When silicon replacing aluminum (next to 4 Al, 2 Nb and 6 Ti) in Al6NbTi5 [Immm, No. 71] (1 in every 18 substituted) is calculated with r2SCAN, the density of states within about 0.4 eV of the Fermi energy is 0.678 states/eV per atom. When La2Ag3InAl4 [P-4m2] is calculated with PBEsol, the density of states within about 0.4 eV of the Fermi energy is 0.468 states/eV per atom. We ran MS-PBEl on Al2RuHf6 [P-62m, No. 189] and found that its density of states within about 0.4 eV of the Fermi energy is 0.937 states/eV per atom. We ran PBEsol on bcc Fe [Im-3m, No. 229] and found that its density of states within about 0.4 eV of the Fermi energy is 0.929 states/eV per atom, its spin polarisation near the Fermi level is 35.86 % and its largest local spin magnetic moment μ_spin is 2.127 Bohr magnetons. In the lab, it shows an ordered moment of 2.175 μB (α, for Fe, 300 K, spin moment). We ran HSE06 on La6Sb2AsTe3 [P-1, No. 2] and found that its density of states within about 0.4 eV of the Fermi energy is 0.341 states/eV per atom. When AlPtNb6 [Pm-3, No. 200] is calculated with r2SCAN+SOC, the density of states within about 0.4 eV of the Fermi energy is 1.111 states/eV per atom. We ran PBEsol on hafnium replacing titanium in MoTi2 [I4/mmm, No. 139] (1 in every 18 substituted) and found that its density of states within about 0.4 eV of the Fermi energy is 1.448 states/eV per atom. We ran GFN1-xTB (tight binding) on TiPt4S4Se6 [P3m1] (remark: doubtful: it relaxed to a cell whose proportions differ from the given one's by over 8%) and found that its density of states within about 0.4 eV of the Fermi energy is 0.738 states/eV per atom. When sulfur replacing tellurium in Zr3Te [P4/mmm, No. 123] (1 in every 8 substituted) is calculated with v2-sregTM, the density of states within about 0.4 eV of the Fermi energy is 0.904 states/eV per atom. When Zn3PdRh2 [P4/mmm, No. 123] is calculated with PBEsol, the density of states within about 0.4 eV of the Fermi energy is 0.539 states/eV per atom. We ran LDA on BaSrPdAg [C2] and found that its density of states within about 0.4 eV of the Fermi energy is 0.521 states/eV per atom. We ran HSE06 on YB6 [Pm-3m, No. 221] and found that its density of states within about 0.4 eV of the Fermi energy is 0.104 states/eV per atom. When bromine replacing tellurium in HfTe4 [C2/c, No. 15] (1 in every 24 substituted) is calculated with PBEsol, the density of states within about 0.4 eV of the Fermi energy is 0.285 states/eV per atom. When PtLaMg [P31m, No. 157] is calculated with r2SCAN, the density of states within about 0.4 eV of the Fermi energy is 0.693 states/eV per atom. When As substituting for P in Cu5AlP [P4/mmm] (1 in 4) is calculated with HSE06, the density of states within about 0.4 eV of the Fermi energy is 0.232 states/eV per atom. When a neutral In-on-Ag antisite in ScAg2In [Fm-3m] (64-atom cell) is calculated with PBEsol (remark: doubtful), the density of states within about 0.4 eV of the Fermi energy is 0.412 states/eV per atom. When In substituting for Pd (4-fold site) in La2Pd3IrSn4 [C222] (1 in 9) is calculated with PBEsol, the density of states within about 0.4 eV of the Fermi energy is 0.562 states/eV per atom. We ran r2SCAN on a neutral vacancy on the oxygen sublattice (4-fold site) in Mn2Sb2O7 [Fd-3m, No. 227] (periodic cell with 44 atoms) (remark: not the ground state) and found that its density of states within about 0.4 eV of the Fermi energy is 0.068 states/eV per atom, its spin polarisation near the Fermi level is -12.82 %, its total spin moment per cell is 40.11 Bohr magnetons and its largest local spin magnetic moment μ_spin is 4.598 Bohr magnetons. We ran HSE06 on molybdenum replacing aluminum in AlB2 [P6/mmm, No. 191] (1 in every 24 substituted) (remark: doubtful) and found that its density of states within about 0.4 eV of the Fermi energy is 0.108 states/eV per atom. We ran BEEF-vdW on a neutral interstitial hydrogen atom in Ir4YGe6 [I-42m, No. 121] (periodic cell with 33 atoms) and found that its density of states within about 0.4 eV of the Fermi energy is 0.324 states/eV per atom. When AlTa2C MAX phase [P6_3/mmc, No. 194] is calculated with HSE06, the density of states within about 0.4 eV of the Fermi energy is 0.261 states/eV per atom. We ran r2SCAN on RuP [C2/m, No. 12] and found that its density of states within about 0.4 eV of the Fermi energy is 0.416 states/eV per atom, its polycrystalline shear modulus in the Voigt-Reuss-Hill approximation is 50.34 GPa, its VRH-averaged elastic modulus E is 140.2 GPa, its VRH Poisson's ratio is 0.393, its polycrystalline P-wave velocity is 5.949 km s⁻¹ and its transverse elastic wave velocity in the polycrystal is 2.501 km s⁻¹. When MoCoRhCu [I-4m2] is calculated with PBEsol (remark: doubtful: it relaxed to a cell whose proportions differ from the given one's by over 8%), the density of states within about 0.4 eV of the Fermi energy is 0.761 states/eV per atom, the polycrystalline shear modulus in the Voigt-Reuss-Hill approximation is 103.2 GPa, the VRH-averaged elastic modulus E is 274.1 GPa, the mixing energy relative to MoRh2Cu and MoCo2Cu in the I4/mmm structure is 18.58 meV/atom, the VRH Poisson's ratio is 0.328 and the polycrystalline P-wave velocity is 6.145 km s⁻¹. We ran r2SCAN+D3(BJ) on a neutral Ru vacancy (next to 4 Al, 3 Ta and 1 Ti) in Ti2TaRu6Al3 [P-3m1] (36-atom cell) and found that its density of states within about 0.4 eV of the Fermi energy is 0.600 states/eV per atom. We ran GFN1-xTB (tight binding) on a free-standing 2D crystal of MoNbS4 (biaxially strained in-plane by +4%) and found that its density of states within about 0.4 eV of the Fermi energy is 0.752 states/eV per atom. When InAu12Mg3 [P4/mmm, No. 123] is calculated with PBEsol, the density of states within about 0.4 eV of the Fermi energy is 0.327 states/eV per atom. We ran r2SCAN+rVV10 on cadmium replacing indium in In2La6C [Fm-3m, No. 225] (1 in every 8 substituted) and found that its density of states within about 0.4 eV of the Fermi energy is 0.944 states/eV per atom. When lead replacing titanium (site 2 of 2) in D024 Pd3Ti [P6_3/mmc, No. 194] (1 in every 12 substituted) is calculated with PBEsol, the density of states within about 0.4 eV of the Fermi energy is 0.401 states/eV per atom. We ran PBEsol on a neutral vacancy on the cobalt sublattice in InPtCoHf [R3m, No. 160] (periodic cell with 32 atoms) and found that its density of states within about 0.4 eV of the Fermi energy is 0.490 states/eV per atom, its spin polarisation near the Fermi level is 4.93 %, its total spin moment per cell is 0.981 Bohr magnetons and its largest local spin magnetic moment μ_spin is 1.257 Bohr magnetons. We ran HSE06 on neutral tellurium on the iridium site in PdIrLa4Te2 [P2/m, No. 10] (periodic cell with 32 atoms) and found that its density of states within about 0.4 eV of the Fermi energy is 0.531 states/eV per atom. We ran HSE06 on nitrogen replacing oxygen (next to 2 Ta) in TiTa2Ba3O9 [P-3m1, No. 164] (1 in every 27 substituted) and found that its density of states within about 0.4 eV of the Fermi energy is 0.193 states/eV per atom. We ran PBEsol on tellurium replacing arsenic in BiAsSe [Pnma, No. 62] (1 in every 8 substituted) and found that its density of states within about 0.4 eV of the Fermi energy is 0.247 states/eV per atom.